Calculated properties

We ran PBEsol on Al2Ga3BN6 [P3m1] and found that its mean electron mass is 0.27 electron masses.
When rhombohedral Ga₅BiAl₂O₁₂ [R3, rhombohedral] is calculated with r2SCAN, the mean electron mass is 0.48 electron masses.
When a neutral O vacancy in NbOI2 [P1] (32-atom cell) is calculated with LDA, the largest spin moment on one atom is 0.000 μB.
When the orthorhombic YTlBr₄ (010) surface [Cmmm, orthorhombic] (10.5 Å thick film) is calculated with HSE06@PBE, the calculated band gap is 4.4 eV.
When LiAg3 [Imm2] is calculated with LAK (remark: doubtful: it includes the strain energy of another functional's geometry), the energy of mixing from Li and Ag in the P63/mmc structure is -56.15 meV/atom.
We ran PBE on neutral V(P) in cubic B₄SbP₃ [P4̄3m, cubic] (32-site supercell) and found that its calculated gap between filled and empty levels is 0.000 eV.
When monoclinic Zn₃S₂Se [Cm, monoclinic] is calculated with PET-OMAD-S (machine-learned potential), the volume is 20 Å³ per atom.
We ran SevenNet-0 (machine-learned potential) on a neutral O vacancy (site 3 of 6) in Zr3HfO8 [Amm2] (24-atom cell, from the pure elements) and found that its defect formation energy is 6.1 eV.
We ran PBE+D3 on the tetragonal ordered Mg₀.₅Zn₀.₅O (110) surface [P4/mmm, tetragonal] (8.6 Å thick film) and found that its electron affinity is 3.4 eV.
When tetragonal Co₂AgCu [P4mm, tetragonal] is calculated with EAM (force field), the shear modulus (Hill average) is 44.53 GPa, the Young's modulus (Hill average) is 120.3 GPa, the elastic constant C11 is 202.0 GPa, the elastic constant C12 is 76.35 GPa, the elastic constant C13 is 122.9 GPa and the elastic constant C33 is 166.6 GPa.
We ran TPSS on orthorhombic Ti₂V₂SiGe₃ [Fmm2, orthorhombic] and found that its calculated band gap is 0.0 eV.
Measurements on Ca2SnO4 (Pbam) find a band gap of 5.05 eV. We ran PBE on orthorhombic Ca₂SnO₄ [Pbam, orthorhombic] and found that its calculated smallest direct gap is 2.924 eV.